Simulation summary

tetragonal SnSiO4 (No. 82) by PET-MAD-S 1.6 (machine-learned potential) (remark: without LO-TO splitting) -> highest Γ-point phonon frequency 983 1/cm
orthorhombic Cd6B2C3O3 (No. 25) by MACE-MPA-0 (machine-learned potential) (remark: without LO-TO splitting) -> highest Γ-point phonon frequency 1469 1/cm
Cs2LiSbI6 (Fm-3m) by DFT (PBEsol) (remark: without LO-TO splitting) -> highest Γ-point phonon frequency 202 1/cm
tetragonal AlCo2Ti (No. 123) by MACE-MPA-0 (machine-learned potential) (remark: without LO-TO splitting) -> highest Γ-point phonon frequency 367 1/cm
Cd5PbTe6 (C2/m) by PET-MAD-S 1.6 (machine-learned potential) (remark: without LO-TO splitting) -> highest Γ-point phonon frequency 123 1/cm
tetragonal SnSi2Ge3 (No. 119), (001) in-plane biaxial strain of +3%, no out-of-plane cell relaxation by DFT (PBEsol) (remark: without LO-TO splitting) -> highest Γ-point phonon frequency 352 1/cm
trigonal Al3P2As (No. 156), -2.4% (0001) biaxial strain by DFT (PBEsol) (remark: without LO-TO splitting) -> highest Γ-point phonon frequency 446 1/cm
tetragonal BaC2 (No. 139), fixed SrC2 cell by CHGNet 0.3.0 (machine-learned potential) (remark: without LO-TO splitting) -> highest Γ-point phonon frequency 1869 1/cm
tetragonal Ni3Mn2Fe (No. 99) by MACE-MPA-0 (machine-learned potential) (remark: without LO-TO splitting) -> highest Γ-point phonon frequency 228 1/cm
Sn3N4 (I-43d) by DFT-LDA (remark: without LO-TO splitting) -> highest Γ-point phonon frequency 734 1/cm
SrSi2 (P-3m1) by PET-OMat-S (machine-learned potential) (remark: without LO-TO splitting) -> highest Γ-point phonon frequency 412 1/cm
rhombohedral CdBaF4 (No. 166) by DFT (PBEsol) (remark: without LO-TO splitting) -> highest Γ-point phonon frequency 337 1/cm
rhombohedral AlGa5InSb7 (No. 160) by PET-MAD-S 1.6 (machine-learned potential) (remark: without LO-TO splitting) -> highest Γ-point phonon frequency 317 1/cm
cubic AuPd (No. 221), fixed PdCu cell by MACE-MPA-0 (machine-learned potential) (remark: without LO-TO splitting) -> highest Γ-point phonon frequency 245 1/cm
fluorite-type Al2Pt by DFT (PBE) (remark: without LO-TO splitting) -> highest Γ-point phonon frequency 286 1/cm
TaNb2BiO10 (Amm2) by DFT (PBE) (remark: without LO-TO splitting) -> highest Γ-point phonon frequency 927 1/cm
tetragonal In2NiCo (No. 123), -1.6% (001) biaxial strain by DFT (PBEsol) (remark: without LO-TO splitting) -> highest Γ-point phonon frequency 202 1/cm
orthorhombic AlGaSb2 (No. 31) by DFT (PBE) (remark: without LO-TO splitting) -> highest Γ-point phonon frequency 313 1/cm
trigonal Ga2BAs3 (No. 156), +2% (0001) biaxial strain by DFT (PBE) (remark: without LO-TO splitting) -> highest Γ-point phonon frequency 603 1/cm
monoclinic Sc2GeHfO7 (No. 8) by DFT (PBE) (remark: without LO-TO splitting) -> highest Γ-point phonon frequency 931 1/cm
B2 AlNi, +1% uniaxial strain parallel to [111] by PET-OMAD-S (machine-learned potential) (remark: without LO-TO splitting) -> highest Γ-point phonon frequency 299 1/cm
rocksalt VN, fixed VC cell by DFT (PBEsol) (remark: without LO-TO splitting) -> highest Γ-point phonon frequency 349 1/cm
cubic HfPbBa2O6 (No. 225), fixed Ba2PbTiO6 cell by DFT (PBEsol) (remark: without LO-TO splitting) -> highest Γ-point phonon frequency 844 1/cm
monoclinic Pt3IrSi4 (No. 6) by PET-OMat-S (machine-learned potential) (remark: without LO-TO splitting) -> highest Γ-point phonon frequency 423 1/cm
orthorhombic B4P2AsSb (No. 25), uniaxial [001] strain of +2%, laterally clamped by r2SCAN meta-GGA (remark: without LO-TO splitting) -> highest Γ-point phonon frequency 723 1/cm
PtMnSi (F-43m) by SevenNet-l3i5 (machine-learned potential) (remark: without LO-TO splitting) -> highest Γ-point phonon frequency 189 1/cm
rhombohedral CdCl2 (No. 166), shear strain of +4.5% between the [0001] and [1-100] directions by MACE-MPA-0+D3(BJ) (machine-learned potential) (remark: without LO-TO splitting) -> highest Γ-point phonon frequency 230 1/cm
cubic AgW (No. 221), at 4 GPa by DFT (PBE) (remark: without LO-TO splitting) -> highest Γ-point phonon frequency 159 1/cm
cubic GaLa3N4 (No. 221) by MACE-MPA-0 (machine-learned potential) (remark: without LO-TO splitting) -> highest Γ-point phonon frequency 269 1/cm
hexagonal ZrN (No. 194), +2.25% (10-10) biaxial strain by PET-OMat-S (machine-learned potential) (remark: without LO-TO splitting) -> highest Γ-point phonon frequency 584 1/cm
Sr2Ni5Cd5 (P-6m2) by SevenNet-l3i5 (machine-learned potential) (remark: without LO-TO splitting) -> highest Γ-point phonon frequency 300 1/cm
tetragonal NbTiC2 (No. 123), at 4.5 GPa by DFT (PBE) (remark: without LO-TO splitting) -> highest Γ-point phonon frequency 609 1/cm